First-principles data

DFT-PBEsol predicts that a Pd4As(001) slab in P-421c, tetragonal (8.5 Å film) has a surface formation energy of 1.71 J/m².
DFT (r2SCAN) gives a PtCu4(110) slab in I4/mmm, tetragonal (3.9 Å film) a surface formation energy of 1.83 J/m².
DFT (LDA) gives a Cd2OS(010) slab in Cm, monoclinic (3.9 Å film) (remark: doubtful: it includes the strain energy of another functional's geometry) a surface formation energy of 0.55 J/m².
CHGNet 0.3.0 (machine-learned potential) predicts that an orthorhombic bismuth manganite(100) slab (8.4 Å film) has a surface formation energy of 0.31 J/m².
DFT (r2SCAN) gives a β-UCdO4(010) slab (3.5 Å film) a surface formation energy of 0.46 J/m².
DFT-PBEsol predicts that a PdNi2Al3(101) slab in P4/mmm, tetragonal (5.5 Å film) has a surface formation energy of 2.14 J/m².
r²SCAN+SOC gives the (010) surface of Sc4BBr3Cl2 in C2/m (7.2 Å film) (remark: doubtful: it includes the strain energy of another functional's geometry) a surface formation energy of 0.93 J/m².
BEEF-vdW predicts that a Zr4AgZn(101) slab in P4/mmm, tetragonal (9.4 Å film) (remark: doubtful: it includes the strain energy of another functional's geometry) has a surface formation energy of 1.75 J/m².